[r2SCAN+D3(BJ)] Sb5AlN3As3 (P3m1, #156): electronic density of states near the Fermi level (within about 0.4 eV) = 0.346 states/eV per atom
[MN15-L] Cs5AuAs2 (R-3m, #166): mh* (harmonic average over directions) = 0.724 m_e
[DFT-r2SCAN] AuCuO (P21/m), +0.5% biaxial strain in the (100) plane: mean atomic volume = 15.1 Å³ per atom
[PBEsol+DMFT] TaMnIr2 (Pmmm, #47), P = 2 GPa (remark: not the ground state): maximum long-time d-shell magnetic moment in the paramagnetic phase = 2.003 μB, largest instantaneous d-electron local moment = 2.671 μB